{"formula": "monoclinic C10H4Br2N4S4", "sg": "P21/c", "xc": "r2SCAN+D3(BJ)", "directionally averaged hole effective mass (harmonic mean) [m0]": 1.109}
{"formula": "trigonal Ba2CoZnO2S2", "sg": "P3m1", "case": "biaxially strained by +3.6% in the (0001) plane", "xc": "DFT (r2SCAN)", "directionally averaged hole effective mass (harmonic mean) [m0]": 3.607, "largest single-site spin moment (m_max) [μ_B]": 2.517, "mean in-plane stress (negative in compression) [GPa]": 3.584}